Q: What does B2GP-PLYP-D3(BJ)//ωB97X-D3(BJ) give for the gas-phase dissociative electron attachment e⁻ + (CF3)2C=CH2 → CF3C(CF2)CH2 + F⁻ (parent molecule: hexafluoroisobutene) (remark: not checked against measurements)?
A: The E_th (thermochemical, 0 K) is 1.47 eV.

Q: What does r2SCAN-D4//ωB97X-D3(BJ) give for I⁻ production by DEA to gas-phase GeH2I2 with GeH2I as the neutral fragment (remark: not checked against measurements)?
A: The E_th (thermochemical, 0 K) is -0.36 eV.

Q: What does PBE0-D3(BJ)//ωB97X-D3(BJ) give for the gas-phase dissociative ionization e⁻ + AlMe2(OH2) → AlMe2 + H2O⁺ + 2 e⁻ (remark: not checked against measurements)?
A: The E_th (thermochemical, 0 K) is 12.92 eV.

Q: What does PBE0-D3(BJ)//ωB97X-D3(BJ) give for the gas-phase dissociative electron attachment e⁻ + TaCl3(OiPr) → TaCl2(OiPr) + Cl⁻ (remark: not checked against measurements)?
A: The E_th (thermochemical, 0 K) is 0.85 eV.

Task: estimate the B2GP-PLYP-D3(BJ)//ωB97X-D3(BJ) result for the gas-phase ion-pair formation e⁻ + c-C4HF7 → c-C4F7⁺ + H⁻ + e⁻ (parent molecule: heptafluorocyclobutane) (remark: not checked against measurements).
Answer: E_th (thermochemical, 0 K) 13.81 eV

Q: What does B2GP-PLYP-D3(BJ)//ωB97X-D3(BJ) give for the gas-phase dissociative ionization e⁻ + AlCl(SMe) → AlCl + SMe⁺ + 2 e⁻ (remark: not checked against measurements)?
A: The E_th (thermochemical, 0 K) is 10.93 eV.

Q: What does r2SCAN-D4//ωB97X-D3(BJ) give for O⁻ formation from gaseous AsOI2 by electron-induced ion-pair dissociation, leaving AsI2⁺ (remark: not checked against measurements)?
A: The E_th (thermochemical, 0 K) is 10.19 eV.

Q: What does PBE0-D3(BJ)//ωB97X-D3(BJ) give for the gas-phase dissociative ionization e⁻ + HfH(NMe2)2 → Hf(NMe2)2 + H⁺ + 2 e⁻ (remark: not checked against measurements)?
A: The E_th (thermochemical, 0 K) is 16.68 eV.

Q: What does CCSD(T)//ωB97X-D3(BJ) give for dissociative electron attachment to gas-phase CHF3 yielding CHF2⁻ + F (remark: not checked against measurements)?
A: The E_th (thermochemical, 0 K) is 4.72 eV.

Q: What does r2SCAN-D4//ωB97X-D3(BJ) give for Cl⁻ formation from gaseous GeCl2(CO) by electron-induced ion-pair dissociation, leaving GeCl(CO)⁺ (remark: not checked against measurements)?
A: The E_th (thermochemical, 0 K) is 7.56 eV.

Q: What does r2SCAN-D4//ωB97X-D3(BJ) give for the gas-phase electron-impact dissociative ionization Co(CO) + e⁻ → Co⁺ + CO + 2e⁻ (remark: not checked against measurements)?
A: The E_th (thermochemical, 0 K) is 9.58 eV.

Q: What does B2GP-PLYP-D3(BJ)//ωB97X-D3(BJ) give for the gas-phase dissociative ionization e⁻ + InMe2(acac) → InMe(acac) + CH3⁺ + 2 e⁻ (acac: acetylacetonato) (remark: not checked against measurements)?
A: The E_th (thermochemical, 0 K) is 12.54 eV.

Q: What does r2SCAN-D4//ωB97X-D3(BJ) give for the gas-phase dissociative ionization e⁻ + TeCl(OEt) → TeCl⁺ + OEt + 2 e⁻ (remark: not checked against measurements; a structure keeps a stray imaginary mode)?
A: The E_th (thermochemical, 0 K) is 10.84 eV.

Q: What does ωB97M-V//ωB97X-D3(BJ) give for O⁻ production by DEA to gas-phase ReO2Cl3 with ReOCl3 as the neutral fragment (remark: not checked against measurements)?
A: The E_th (thermochemical, 0 K) is 2.73 eV.

Q: What does r2SCAN-D4//ωB97X-D3(BJ) give for the gas-phase ion-pair formation e⁻ + Ge(OH)(OiPr) → Ge(OH)⁻ + OiPr⁺ (rearranged) + e⁻ (remark: not checked against measurements)?
A: The E_th (thermochemical, 0 K) is 8.85 eV.

Q: What does r2SCAN-D4//ωB97X-D3(BJ) give for the gas-phase dissociative electron attachment e⁻ + GaMe3(AsH3) → GaMe2(AsH3)⁻ + CH3 (remark: not checked against measurements)?
A: The E_th (thermochemical, 0 K) is 2.05 eV.

Task: estimate the r2SCAN-D4//ωB97X-D3(BJ) result for the gas-phase dissociative electron attachment e⁻ + Ru(CO)2(PMe3) → Ru(CO)(PMe3)⁻ + CO (remark: not checked against measurements).
Answer: E_th (thermochemical, 0 K) 1.44 eV

Task: estimate the PBE0-D3(BJ)//ωB97X-D3(BJ) result for the gas-phase dissociative ionization e⁻ + SiF3(acac) → SiF2(acac)⁺ + F + 2 e⁻ (acac: acetylacetonato) (remark: not checked against measurements).
Answer: E_th (thermochemical, 0 K) 11.16 eV

Q: What does CCSD(T)//ωB97X-D3(BJ) give for the gas-phase dissociative electron attachment e⁻ + RhF2(NH2) → RhF(NH2) + F⁻ (remark: not checked against measurements; a ground state's spin is unsure)?
A: The E_th (thermochemical, 0 K) is 0.17 eV.

Task: estimate the ωB97M-V//ωB97X-D3(BJ) result for dissociative electron attachment to gas-phase SiOI yielding SiO⁻ + I (remark: not checked against measurements).
Answer: E_th (thermochemical, 0 K) 0.35 eV

Q: What does CCSD(T)//ωB97X-D3(BJ) give for the gas-phase dissociative ionization e⁻ + ZnMeCl → ZnMe⁺ + Cl + 2 e⁻ (remark: not checked against measurements)?
A: The E_th (thermochemical, 0 K) is 11.98 eV.

Q: What does r2SCAN-D4//ωB97X-D3(BJ) give for the FeI2(CO)2⁻ + CO channel of dissociative attachment to FeI2(CO)3 in the gas phase (remark: not checked against measurements; a ground state's spin is unsure)?
A: The E_th (thermochemical, 0 K) is -2.37 eV.

Task: estimate the B2GP-PLYP-D3(BJ)//ωB97X-D3(BJ) result for the gas-phase dissociative ionization e⁻ + SbH2Ph → SbH2⁺ + Ph + 2 e⁻ (remark: not checked against measurements).
Answer: E_th (thermochemical, 0 K) 11.47 eV

Q: What does r2SCAN-D4//ωB97X-D3(BJ) give for the gas-phase dissociative ionization e⁻ + MeNO2 → CH2NO2 + H⁺ + 2 e⁻ (parent molecule: nitromethane)?
A: The E_th (thermochemical, 0 K) is 17.65 eV.